First-principles data

compound & space group & system & theory & remark & result \\
\hline
scheelite-type BaWO4 & I41/a & Ga substituting for W, 1 in 8 & GGA-PBEsol & - & total magnetic moment per cell 3 μB; maximum spin magnetic moment on a single atom 0.589 μB \\
V3SrO7 & Pmmn & point defect P_O (2-fold site), 1 out of 28 & r²SCAN & - & total magnetic moment per cell 11 μB; maximum spin magnetic moment on a single atom 0.780 μB \\
Mg2CdZnSe4 & P3m1 & Sb substituting for Cd, 1 in 4 & r²SCAN & doubtful: the moment doesn't fit the electron count, so bands are partly filled on this k-mesh & total magnetic moment per cell 0.889 μB; maximum spin magnetic moment on a single atom 0.326 μB \\
SnFeNbLi & F-43m & neutral point defect Sn_Nb, 32-atom host supercell & mBEEF & - & total magnetic moment per cell 1 μB; maximum spin magnetic moment on a single atom 1.194 μB \\
NaFeAlH6 & P312 & neutral Fe vacancy, 72-atom cell & r²SCAN & doubtful: the run may have ended in a false, metastable or unconverged electronic or spin state & total magnetic moment per cell 2 μB; maximum spin magnetic moment on a single atom 0.365 μB \\
CdSbO3 & R3 & neutral point defect F_i, 30-atom host supercell & r²SCAN & doubtful & total magnetic moment per cell 0.125 μB; maximum spin magnetic moment on a single atom 0.023 μB \\
Bi3AsS6 & Cmc21 & point defect Sb_S (next to 1 As and 3 Bi), 1 out of 24 & r²SCAN & - & total magnetic moment per cell 1 μB; maximum spin magnetic moment on a single atom 0.322 μB \\
Pt3HfS8 & C2/m & point defect Al_Pt (site 2 of 2), 1 out of 9 & r²SCAN & doubtful & total magnetic moment per cell 0.311 μB; maximum spin magnetic moment on a single atom 0.057 μB \\
cubic SnO2 & Pa-3 & point defect Ir_Sn, 1 out of 8 & mBJ & - & total magnetic moment per cell 1 μB; maximum spin magnetic moment on a single atom 0.743 μB \\
FeVO4 & I-4m2 & W substituting for V, 1 in 4 & GGA-PBEsol & doubtful & total magnetic moment per cell 0.000 μB; maximum spin magnetic moment on a single atom 3.439 μB \\
V2MgSr3O9 & P-3m1 & point defect Si_V, 1 out of 6 & r2SCAN+rVV10 & - & total magnetic moment per cell 1 μB; maximum spin magnetic moment on a single atom 0.139 μB \\
Mn3WO6 & R3 & neutral Mn vacancy (site 2 of 3), 40-atom cell & AM05 & - & total magnetic moment per cell 17 μB; maximum spin magnetic moment on a single atom 4.454 μB \\
ordered Cd0.5Hg0.5S0.5Te0.5 & P3m1 & neutral point defect Cd_Te (site 3 of 3), 36-atom host supercell & r²SCAN & - & total magnetic moment per cell 0.000 μB; maximum spin magnetic moment on a single atom 0.000 μB \\
ordered In0.25Al0.75P & R3m & neutral point defect V_P (site 2 of 4), 32-atom host supercell & optB86b-vdW & doubtful & total magnetic moment per cell 0.305 μB; maximum spin magnetic moment on a single atom 0.016 μB \\
AgY3Ca3S8 & R-3m & neutral point defect V_Ca, 30-atom host supercell & r2SCAN+rVV10 & - & total magnetic moment per cell 2 μB; maximum spin magnetic moment on a single atom 0.247 μB \\
ZrGe2O6 & C2/c & vanadium at the Zr position, 1 out of 4 & GGA-PBEsol & - & total magnetic moment per cell 1 μB; maximum spin magnetic moment on a single atom 0.779 μB \\
Cr3Ag3Rb6Se2Cl16 & P1 & close dopant pair & r²SCAN & doubtful & total magnetic moment per cell 9 μB; pairwise interaction energy ΔE_int (positive = repulsive) -1.364 eV \\
RbScTl2Cl6 & R3 & Co substituting for Tl (site 1 of 2), 1 in 6 & GGA-PBEsol & - & total magnetic moment per cell 2 μB; maximum spin magnetic moment on a single atom 1.871 μB \\
ZnCu2GeS2Te2 & C2 & point defect Br_S, 1 out of 8 & LDA & doubtful & total magnetic moment per cell 0.000 μB; maximum spin magnetic moment on a single atom 0.000 μB \\
CdRb2Se2O6 & R-3m & point defect As_O, 1 out of 24 & r2SCAN+D4 & - & total magnetic moment per cell 1 μB; maximum spin magnetic moment on a single atom 0.406 μB \\
VGeO4 & I-4 & neutral point defect v_O, 30-atom host supercell & r²SCAN & - & total magnetic moment per cell 5 μB; maximum spin magnetic moment on a single atom 1.237 μB \\
zinc-blende MgSe & F-43m & point defect Rh_Mg, with 6.25% rhodium & MGGAC & - & total magnetic moment per cell 3.001 μB; maximum spin magnetic moment on a single atom 2.085 μB \\
ordered Ge0.5Si2.5N4 & I-4 & neutral point defect V_N (next to 3 Si), 28-atom host supercell & r²SCAN & - & total magnetic moment per cell 1 μB; maximum spin magnetic moment on a single atom 0.218 μB \\
Ca5SrS6 & C2/m & point defect Sb_S (site 1 of 2), 1 out of 18 & GGA-PBEsol & - & total magnetic moment per cell 1 μB; maximum spin magnetic moment on a single atom 0.399 μB \\